{"formula": "CaPS3", "sg": "R-3", "xc": "RPA@r2SCAN", "formation energy [eV per atom]": -1.25}
{"formula": "hexagonal SrAgSb", "sg": "P-6m2, hexagonal", "xc": "PBEsol+D3(BJ)", "formation energy [eV per atom]": -0.75}
{"formula": "GeSe", "sg": "P63mc", "experimental value": "GeSe (Pnma): formation enthalpy = -50.3 kJ/mol (298.15 K)", "xc": "rev-vdW-DF2", "formation energy [eV per atom]": -0.09}
{"formula": "RuPt2Ni2Co5", "sg": "P4mm", "xc": "TM", "remark": "doubtful: it includes the strain energy of another functional's geometry", "formation energy [eV per atom]": 0.12}
{"formula": "Pd3Zn2In", "sg": "P4/mmm", "xc": "rSCAN", "remark": "doubtful: it includes the strain energy of another functional's geometry", "formation energy [eV per atom]": -0.56}
{"formula": "orthorhombic SrPdPt2O6", "sg": "Cmmm, orthorhombic", "xc": "DFT-r2SCAN", "formation energy [eV per atom]": -1.21}
{"formula": "tetragonal Ta2Ni12AlGa", "sg": "I4/mmm, tetragonal", "xc": "DFT-PBEsol", "formation energy [eV per atom]": -0.42}
{"formula": "tetragonal Ba3LaCu4", "sg": "P4/mmm, tetragonal", "xc": "DFT-r2SCAN", "formation energy [eV per atom]": 0.03}
{"formula": "orthorhombic Ba3Ag3Cd2GaGe6", "sg": "F222, orthorhombic", "xc": "SCAN+rVV10", "remark": "doubtful: it includes the strain energy of another functional's geometry", "formation energy [eV per atom]": -0.43}
{"formula": "Mg2AgAuS4", "sg": "Cmmm", "xc": "MACE-MPA-0 (machine-learned potential)", "formation energy [eV per atom]": -0.63}
{"formula": "In3Al2P5", "sg": "P4/mmm", "xc": "DFT-r2SCAN", "formation energy [eV per atom]": 0.03}
{"formula": "monoclinic MoWRu2Ni4Si10", "sg": "C2, monoclinic", "xc": "optB88-vdW", "remark": "doubtful: it includes the strain energy of another functional's geometry", "formation energy [eV per atom]": -0.17}